First-principles data

Calculations on kalsilite (KAlSiO$_4$) in P6$_3$ with the Bethe-Salpeter equation (on r²SCAN's bands) yield an E$_b$^BSE (lowest singlet exciton) of 1.086 eV, an energy of the first non-dark singlet exciton relative to the lowest singlet of 0.000 meV and a ΔE$_{ST}$ of 120.4 meV.
Calculations on SrNb$_6$O$_{16}$ in Amm2 (gap: HSE06) with the Bethe-Salpeter equation (on r²SCAN's bands) yield an E$_b$^BSE (lowest singlet exciton) of 0.294 eV.
Calculations on ZnBeO$_2$ in Pna2$_1$ with the Bethe-Salpeter equation (on r²SCAN's bands) yield an E$_b$^BSE (lowest singlet exciton) of 0.392 eV, a first bright exciton energy above S$_1$ of 0.000 meV, an energy of the first non-dark singlet exciton relative to the lowest singlet of 0.000 meV, a total oscillator strength of the lowest bright exciton of 0.49 per nm³ and a polarization-maximized oscillator strength of the lowest bright excitonic transition of 1.5 per nm³.
With the Bethe-Salpeter equation (on r²SCAN's bands), we obtain for Pb$_3$TiO$_5$ in P2$_1$ an E$_b$^BSE (lowest singlet exciton) of 0.413 eV, an energy of the first non-dark singlet exciton relative to the lowest singlet of 0.000 meV and a ΔE$_{ST}$ of 168.8 meV.
Calculations on Sr$_{12}$Al$_{14}$O$_{33}$ in P1 (gap: HSE06) with the Bethe-Salpeter equation (on r²SCAN's bands) yield an E$_b$^BSE (lowest singlet exciton) of 0.765 eV and an energy of the first non-dark singlet exciton relative to the lowest singlet of 0.000 meV.
With the Bethe-Salpeter equation (on r²SCAN's bands), we obtain for BiV$_3$O$_9$ in C222$_1$ (gap: HSE06) an E$_b$^BSE (lowest singlet exciton) of 1.330 eV, a first bright exciton energy above S$_1$ of 385 meV, an energy of the first non-dark singlet exciton relative to the lowest singlet of 0.000 meV, a total oscillator strength of the lowest bright exciton of 0.42 per nm³, a polarization-maximized oscillator strength of the lowest bright excitonic transition of 1.3 per nm³ and a ΔE$_{ST}$ of 242.1 meV.
Calculations on scheelite-type CaMoO$_4$ (gap: G0W0) with the Bethe-Salpeter equation (on r²SCAN's bands) yield an E$_b$^BSE (lowest singlet exciton) of 1.478 eV, a first bright exciton energy above S$_1$ of 351 meV, an energy of the first non-dark singlet exciton relative to the lowest singlet of 167 meV, a total oscillator strength of the lowest bright exciton of 0.25 per nm³, a polarization-maximized oscillator strength of the lowest bright excitonic transition of 0.7 per nm³ and a ΔE$_{ST}$ of 262.5 meV.
With the Bethe-Salpeter equation (on r²SCAN's bands), we obtain for Mg$_{32}$Nb$_{15}$VO$_{72}$ in P3 (gap: HSE06) an E$_b$^BSE (lowest singlet exciton) of 1.747 eV and a ΔE$_{ST}$ of 342.4 meV.